Calculated properties

When the gas-phase reaction MoOCl4 + SiH3OH → MoO(OSiH3)Cl3 + HCl (second reactant: a molecular model of a lone silanol, in its smallest model; surface modeled: silica) is calculated with r2SCAN-D4//ωB97X-D3(BJ) (remark: not checked against measurements), the activation enthalpy at 298 K (from separated reactants, singlet path) is 4.1 kJ/mol. We ran LAK on r2SCAN geometries on R3m-phase InGaZnO4 doped on the O site at F/(F + O) = 6.25 at.% (3.1×10²¹ F atoms/cm³) (crystal with Ga and Zn in separate layers, periodic array of neutral dopants, site beside 1 Ga and 3 Zn, at the undoped r2SCAN lattice, site symmetry 3m, no spin-orbit coupling) (remark: not checked against measurements; another form is close in energy, and other methods may prefer it) and found that its dopant scattering potential for electrons (rms matrix element times cell volume, between states 1.12 Å⁻¹ apart and 2.69 eV from the band edge) is 26 eV Å³.